Crystal & Space group & Functional & Result \\
\hline
SrNiIrCu & R3m & DFT (r2SCAN) & number of 3d electrons per nickel atom in filled states 8.9; EF-referenced center of mass of the occupied Ni 3d partial DOS -1.81 eV; number of 5d electrons per iridium atom in filled states 8.4; EF-referenced center of mass of the occupied Ir 5d partial DOS -2.51 eV; number of 3d electrons per copper atom in filled states 9.7; EF-referenced center of mass of the occupied Cu 3d partial DOS -3.16 eV \\
Pb₃TlCs₄F₁₂ & Im-3m & DFT (r2SCAN) & number of 5p electrons per cesium atom in filled states 5.9; EF-referenced center of mass of the occupied Cs 5p partial DOS -8.22 eV; number of 6s electrons per thallium atom in filled states 1.4; EF-referenced center of mass of the occupied Tl 6s partial DOS -3.59 eV; number of 6p electrons per thallium atom in filled states 0.5; EF-referenced center of mass of the occupied Tl 6p partial DOS -4.95 eV \\
CdCsP₃O₉ & Pnma & DFT (r2SCAN) & number of 5p electrons per cesium atom in filled states 6.0; occupied Cs 5p band center relative to the valence band maximum -5.43 eV; number of 4d electrons per cadmium atom in filled states 10; occupied Cd 4d band center relative to the valence band maximum -5.26 eV; number of 3p electrons per phosphorus atom in filled states 1.1; occupied P 3p band center relative to the valence band maximum -5.48 eV \\
Zn₂Ag₅Ca₂ & P4/mmm & DFT (r2SCAN) & number of 4d electrons per silver atom in filled states 9.9; EF-referenced center of mass of the occupied Ag 4d partial DOS -5.09 eV; number of 3d electrons per zinc atom in filled states 10; EF-referenced center of mass of the occupied Zn 3d partial DOS -7.56 eV \\
Ga₂InMg₄ & P1 & DFT (r2SCAN) & number of 5s electrons per indium atom in filled states 1.5; EF-referenced center of mass of the occupied In 5s partial DOS -5.46 eV; number of 5p electrons per indium atom in filled states 3.0; EF-referenced center of mass of the occupied In 5p partial DOS -2.64 eV; number of 4s electrons per gallium atom in filled states 1.6; EF-referenced center of mass of the occupied Ga 4s partial DOS -6.07 eV \\
Sn₃Ir₂RhSc₃ & P-62m & DFT (r2SCAN) & number of 5s electrons per tin atom in filled states 1.4; EF-referenced center of mass of the occupied Sn 5s partial DOS -8.03 eV; number of 5p electrons per tin atom in filled states 2.9; EF-referenced center of mass of the occupied Sn 5p partial DOS -3.22 eV \\
Ag7Zn5Sn & Imm2 & DFT (r2SCAN) & number of 4d electrons per silver atom in filled states 9.9; EF-referenced center of mass of the occupied Ag 4d partial DOS -5.10 eV; number of 3d electrons per zinc atom in filled states 10; EF-referenced center of mass of the occupied Zn 3d partial DOS -7.83 eV; number of 5s electrons per tin atom in filled states 1.9; EF-referenced center of mass of the occupied Sn 5s partial DOS -6.78 eV \\
La2Ni4InGa & P-3m1 & DFT (r2SCAN) & number of 4p electrons per gallium atom in filled states 2.4; EF-referenced center of mass of the occupied Ga 4p partial DOS -2.77 eV \\
ZnRb₂Te₂ & Ibam & r2SCAN+rVV10 & number of 4p electrons per rubidium atom in filled states 6.0; occupied Rb 4p band center relative to the valence band maximum -10.95 eV; number of 3d electrons per zinc atom in filled states 10; occupied Zn 3d band center relative to the valence band maximum -6.33 eV; number of 5s electrons per tellurium atom in filled states 1.9; occupied Te 5s band center relative to the valence band maximum -9.84 eV \\
V₈Sr₁₆O₃₁ & P1 & r2SCAN+U & number of 3d electrons per vanadium atom in filled states 3.0; occupied V 3d band center relative to the valence band maximum -3.77 eV; number of 2p electrons per oxygen atom in filled states 5.2; occupied O 2p band center relative to the valence band maximum -3.78 eV \\
TaZr₃Mg₂N₆ & C2/m & DFT (r2SCAN) & number of 4d electrons per zirconium atom in filled states 2.4; EF-referenced center of mass of the occupied Zr 4d partial DOS -4.45 eV; number of 5d electrons per tantalum atom in filled states 3.0; EF-referenced center of mass of the occupied Ta 5d partial DOS -4.65 eV; number of 2p electrons per nitrogen atom in filled states 4.4; EF-referenced center of mass of the occupied N 2p partial DOS -4.83 eV \\
hcp Re & - & DFT (r2SCAN) & number of 5d electrons per rhenium atom in filled states 5.9; EF-referenced center of mass of the occupied Re 5d partial DOS -3.00 eV \\
LaCuO2 & P63/mmc & DFT (r2SCAN) & number of 2p electrons per oxygen atom in filled states 4.9; occupied O 2p band center relative to the valence band maximum -3.07 eV \\
Mn₂CeGe₂ & I4/mmm & DFT (r2SCAN) & number of 4s electrons per germanium atom in filled states 1.4; EF-referenced center of mass of the occupied Ge 4s partial DOS -9.01 eV; number of 4p electrons per germanium atom in filled states 3.2; EF-referenced center of mass of the occupied Ge 4p partial DOS -2.92 eV \\
ordered Mg₀.₅Zn₀.₅Te & I-42d & r2SCAN+rVV10 & number of 3d electrons per zinc atom in filled states 10; occupied Zn 3d band center relative to the valence band maximum -6.50 eV; number of 5s electrons per tellurium atom in filled states 1.9; occupied Te 5s band center relative to the valence band maximum -10.55 eV; number of 5p electrons per tellurium atom in filled states 5.2; occupied Te 5p band center relative to the valence band maximum -1.89 eV \\
ZrAg₃KS₄ & P-43m & r2SCAN+rVV10 & number of 3p electrons per potassium atom in filled states 6.0; occupied K 3p band center relative to the valence band maximum -13.27 eV; number of 4d electrons per silver atom in filled states 9.8; occupied Ag 4d band center relative to the valence band maximum -3.26 eV; number of 4d electrons per zirconium atom in filled states 2.9; number of 3p electrons per sulfur atom in filled states 4.8 \\
CuNiSrBa & R3m & r2SCAN+rVV10 & number of 5p electrons per barium atom in filled states 6.0; EF-referenced center of mass of the occupied Ba 5p partial DOS -14.04 eV; number of 3d electrons per nickel atom in filled states 9.1; EF-referenced center of mass of the occupied Ni 3d partial DOS -1.34 eV; number of 3d electrons per copper atom in filled states 9.8; EF-referenced center of mass of the occupied Cu 3d partial DOS -3.10 eV \\
Pt₅Sr₂Ge₄ & Fmmm & DFT (r2SCAN) & number of 5d electrons per platinum atom in filled states 9.1; EF-referenced center of mass of the occupied Pt 5d partial DOS -3.92 eV; number of 4s electrons per germanium atom in filled states 1.5; EF-referenced center of mass of the occupied Ge 4s partial DOS -9.31 eV; number of 4p electrons per germanium atom in filled states 3.0; EF-referenced center of mass of the occupied Ge 4p partial DOS -4.07 eV \\
AuLa & Pnma & DFT (r2SCAN) & number of 5d electrons per lanthanum atom in filled states 2.2; EF-referenced center of mass of the occupied La 5d partial DOS -2.18 eV; number of 4f electrons per lanthanum atom in filled states 0.2; EF-referenced center of mass of the occupied La 4f partial DOS -2.26 eV; number of 5d electrons per gold atom in filled states 9.5; EF-referenced center of mass of the occupied Au 5d partial DOS -5.02 eV \\
CsSiB3O7 & Pna21 & DFT (r2SCAN) & number of 5p electrons per cesium atom in filled states 6.0; occupied Cs 5p band center relative to the valence band maximum -5.67 eV; number of 3p electrons per silicon atom in filled states 0.9; occupied Si 3p band center relative to the valence band maximum -4.77 eV; number of 2p electrons per boron atom in filled states 1.1; occupied B 2p band center relative to the valence band maximum -5.02 eV \\
InRu₄Y₅ & P4/mmm & DFT (r2SCAN) & number of 4d electrons per yttrium atom in filled states 2.0; EF-referenced center of mass of the occupied Y 4d partial DOS -1.81 eV; number of 4d electrons per ruthenium atom in filled states 7.5; EF-referenced center of mass of the occupied Ru 4d partial DOS -1.49 eV; number of 5s electrons per indium atom in filled states 1.2; EF-referenced center of mass of the occupied In 5s partial DOS -5.56 eV \\
PdNi₄Mn & F-43m & DFT (r2SCAN) & number of 3d electrons per manganese atom in filled states 5.5; EF-referenced center of mass of the occupied Mn 3d partial DOS -2.79 eV; number of 3d electrons per nickel atom in filled states 8.8; EF-referenced center of mass of the occupied Ni 3d partial DOS -2.01 eV; number of 4d electrons per palladium atom in filled states 9.4; EF-referenced center of mass of the occupied Pd 4d partial DOS -2.99 eV \\
Ir₄ScB₄ & P4₂/nmc & DFT (r2SCAN) & number of 3d electrons per scandium atom in filled states 1.7; EF-referenced center of mass of the occupied Sc 3d partial DOS -2.88 eV; number of 5d electrons per iridium atom in filled states 7.8; EF-referenced center of mass of the occupied Ir 5d partial DOS -4.16 eV; number of 2p electrons per boron atom in filled states 2.6; EF-referenced center of mass of the occupied B 2p partial DOS -5.66 eV \\
Ta5AuS & F-43m & DFT (r2SCAN) & number of 5d electrons per tantalum atom in filled states 4.0; EF-referenced center of mass of the occupied Ta 5d partial DOS -2.45 eV; number of 5d electrons per gold atom in filled states 9.4; EF-referenced center of mass of the occupied Au 5d partial DOS -5.66 eV; number of 3p electrons per sulfur atom in filled states 4.4; EF-referenced center of mass of the occupied S 3p partial DOS -6.66 eV \\
Y2AuZn16 & R3m & DFT (r2SCAN) & number of 4d electrons per yttrium atom in filled states 3.0; EF-referenced center of mass of the occupied Y 4d partial DOS -2.13 eV; number of 5d electrons per gold atom in filled states 9.7; EF-referenced center of mass of the occupied Au 5d partial DOS -5.13 eV; number of 3d electrons per zinc atom in filled states 10; EF-referenced center of mass of the occupied Zn 3d partial DOS -7.76 eV \\
BaGeS3 & P21/c & r2SCAN+rVV10 & number of 5p electrons per barium atom in filled states 6.0; occupied Ba 5p band center relative to the valence band maximum -11.78 eV; number of 4s electrons per germanium atom in filled states 1.2; occupied Ge 4s band center relative to the valence band maximum -9.77 eV; number of 4p electrons per germanium atom in filled states 2.2; number of 3p electrons per sulfur atom in filled states 4.8 \\
double perovskite NbAlCa₂O₆ & - & DFT (r2SCAN) & number of 3p electrons per aluminum atom in filled states 0.7; occupied Al 3p band center relative to the valence band maximum -3.69 eV; number of 4d electrons per niobium atom in filled states 2.6; occupied Nb 4d band center relative to the valence band maximum -3.51 eV; number of 2p electrons per oxygen atom in filled states 5.1; occupied O 2p band center relative to the valence band maximum -1.96 eV \\
RhSe₄ & P2₁/c & r2SCAN+rVV10 & number of 4d electrons per rhodium atom in filled states 8.0; EF-referenced center of mass of the occupied Rh 4d partial DOS -2.91 eV; number of 4p electrons per selenium atom in filled states 4.1; EF-referenced center of mass of the occupied Se 4p partial DOS -3.28 eV \\
Rb2LiGaAs2 & Ibam & r2SCAN+rVV10 & number of 4p electrons per rubidium atom in filled states 6.0; occupied Rb 4p band center relative to the valence band maximum -12.03 eV; number of 4s electrons per gallium atom in filled states 1.1; occupied Ga 4s band center relative to the valence band maximum -6.41 eV; number of 4p electrons per gallium atom in filled states 1.9; number of 4s electrons per arsenic atom in filled states 1.6 \\
SrSe₂ & I4/mcm & r2SCAN+rVV10 & number of 4p electrons per selenium atom in filled states 4.8; occupied Se 4p band center relative to the valence band maximum -3.02 eV \\
CuBa₂Ge & R3m & r2SCAN+rVV10 & number of 4p electrons per germanium atom in filled states 4.1; EF-referenced center of mass of the occupied Ge 4p partial DOS -1.86 eV \\
GaAgSiSe₄ & I-4 & r2SCAN+rVV10 & number of 4d electrons per silver atom in filled states 9.8; occupied Ag 4d band center relative to the valence band maximum -3.06 eV; number of 4s electrons per gallium atom in filled states 1.0; occupied Ga 4s band center relative to the valence band maximum -7.30 eV; number of 4p electrons per gallium atom in filled states 1.7; number of 3p electrons per silicon atom in filled states 2.3 \\